First-principles data

Compound	Case	Theory	Remark	Result
P on Si's site with added H near the interface of nitrided SiO2 on 4H-SiC(11-20)	2.2 Å into the 4H-SiC from interface 1	TASK	one site in one model; a metastable level in HSE06; its depth differs with its charge; the same calculation in HSE06 missed its lab check	+2/+1 CTL referenced to the 4H-SiC VBM 2.23 eV; +1/0 CTL referenced to the 4H-SiC VBM 1.57 eV
V_O near the Al₂O₃/4H-SiC(0001) interface	0.8 Å into the amorphous Al₂O₃ from interface 1, the Si face (0001) of 4H-SiC against Al₂O₃	TASK	one site in one model; a metastable level in HSE06; a lower structure may be missing; the same calculation in HSE06 missed its lab check	+2/+1 CTL referenced to the 4H-SiC VBM 0.69 eV